Simulation summary

Calculations on MgZrZn₂ (110) (P4/mmm, no. 123) (film 4.4 angstroms in thickness) with HSE06 yield a work function of 3.4 eV.
With HISS, we obtain for Ba₄Zn₂In (101̄1) (R3̄m, no. 166) (film 9.8 angstroms in thickness) a work function of 2.1 eV.
Calculations on Ti₈Ta (110) (I4/mmm, no. 139) (film 12.2 angstroms in thickness) with MS-PBEl yield a work function of 3.9 eV.
With MS-B86bl, we obtain for a free-standing 2D crystal of HfTaSe₂Te₂ (C2/m, no. 12) (1-layer) (remark: doubtful) a work function of 4.6 eV.
With PBEsol, we obtain for Ir₃Rh (100) (I4/mmm, no. 139) (film 3.8 angstroms in thickness) a work function of 5.6 eV.
Calculations on Mg₃PtAl₃Ge₂ (101̄0) (P6̄2m, no. 189) (film 5.8 angstroms in thickness) with LDA yield a work function of 4.3 eV.
With r²SCAN+rVV10, we obtain for a free-standing 2D crystal of PtVMoSe₆ (Cm, no. 8) (2-layer) a work function of 5.7 eV.
With HSE06, we obtain for MgPt₅Zn₄ (110) (P4/mmm, no. 123) (film 8.1 angstroms in thickness) a work function of 4.4 eV.
With PBEsol, we obtain for a (101̄0)-oriented slab of Pd₂Te₃ (~11 Å thick, outermost Te replaced by S) a work function of 5.4 eV.
With r2SCAN, we obtain for Ba₂Ca₇ (101̄0) (P3̄1m, no. 162) (film 11.9 angstroms in thickness) a work function of 2.5 eV.
Calculations on Rh₂Ga₂Ge (101̄0) (P3̄m1, no. 164) (film 7.2 angstroms in thickness) with AM05 yield a work function of 4.3 eV.
Calculations on Ti₆C₂O (001) (P4₂/mnm, no. 136) (film 13.7 angstroms in thickness) with HSE06 yield a work function of 3.2 eV.
With r²SCAN+D3(BJ), we obtain for the (001) surface of NbWMo2C2 (P21) (6.1 Å film) a work function of 3.9 eV.
With BEEF-vdW, we obtain for a (110) film of MnAu8Cu2 (about 8 Å thick (on the ordered crystal's own axes), with Hg for the outermost Au) a work function of 4.8 eV.
With HSE06, we obtain for Ta₂Pt (101) (I4/mcm, no. 140) (film 12.0 angstroms in thickness) a work function of 4.5 eV.
With GAM, we obtain for Mn₃Ga₂Al (100) (Cmmm, no. 65) (film 7.6 angstroms in thickness) a work function of 4.2 eV.
With rMS-RPBEl, we obtain for Y₂Cr₂C₃ (010) (C2/m, no. 12) (film 8.4 angstroms in thickness) a work function of 3.2 eV.
Calculations on NbRhNi (100) (Amm2, no. 38) (film 17.3 angstroms in thickness) with HSE06 yield a work function of 4.4 eV.
Calculations on a (110)-oriented slab of TaNiAl₂ (ca. 8 Å thick, in the ordered crystal's own setting) with HSE06 yield a work function of 4.4 eV.
Calculations on TaWCN (112̄0) (P6̄m2, no. 187) (film 7.3 angstroms in thickness) with PBEsol yield a work function of 4.6 eV.
Calculations on a free-standing 2D crystal of Nb₂CSSe (P3m1, no. 156) (2-layer) with rVV10 (remark: doubtful) yield a work function of 5.1 eV.
With r²SCAN+rVV10, we obtain for SrMgSn (100) (Pnma, no. 62) (film 12.1 angstroms in thickness) a work function of 4.3 eV.
With HSEsol, we obtain for the (10-10) surface of Ta2Fe3Ga (P63/mmc) (4.2 Å film) a work function of 4.2 eV.
With r²SCAN+rVV10, we obtain for Ru₃Ir₂NiAl₂ (110) (P4/mmm, no. 123) (film 9.6 angstroms in thickness) a work function of 5.1 eV.